| Formula | Space group | System | Theory | Result |
|---|---|---|---|---|
| InAlSiS4 | I222, No. 23 | - | DFT-r2SCAN | theoretical density 2.74 g/cm³; energy relative to the most stable decomposition products 14 meV atom⁻¹; E_coh per atom 4.10 eV atom⁻¹ |
| Ba3O(OH)4 | R-3m, No. 166 | - | vdW-DF-cx | theoretical density 4.35 g/cm³; energy relative to the most stable decomposition products 58 meV atom⁻¹ |
| Ca2SiS4 | Fd-3m, No. 227 | - | DFT-r2SCAN | theoretical density 2.50 g/cm³; energy relative to the most stable decomposition products 195 meV atom⁻¹; E_coh per atom 4.53 eV atom⁻¹ |
| Pd-covered Ir(111) at a strain of −1% | - | - | RPBE | ε_d − E_F -2.28 eV; minimum exchange energy with the second layer 0.79 eV; energy of adsorbed OH above the scaling-relation value 0.06 eV |
| trigonal Li2ZrF6 | - | - | an optimally tuned hybrid (PBE-based, with a spin-orbit correction) | theoretical band gap indirectness (E_dir − E_g) from the optimally tuned hybrid 0.11 eV |
| Pt2BeB2 | I4/mmm, No. 139 | - | DFT-PBE | magnetic moment per atom 0.0 μ_B/atom |
| Zr2RePd | Fm-3m, No. 225 | compare: structure | LDA against the same structure | E − E_ref (LDA, ref: lower-energy structure in the trial report) 41 meV atom⁻¹ |
| Y2Ru2SnC | Immm | - | DFT-r2SCAN | theoretical density 6.99 g/cm³; E_coh per atom 5.74 eV atom⁻¹; total density of states (TDOS) at E_F 0.258 per eV per atom |